Computed values

formula; space group; case; lab value; functional; result
BaSrFeO4; Aea2; -; -; r2SCAN+U; "density 5.75 g/cm³; energy above competing phases 13 meV/atom"
orthorhombic CuGeO3; Pmma; -; density = 5.11 g/cm³; r2SCAN+rVV10; "density 5.23 g/cm³; energy above competing phases 57 meV/atom; cohesive energy 4.75 eV/atom"
PbCo2(PO4)2(OH)2; C2/m; -; -; r2SCAN+U; density 5.36 g/cm³
H3B7O9; R3; no spin; -; PBE; "density 0.72 g/cm³; cohesive energy 6.00 eV/atom"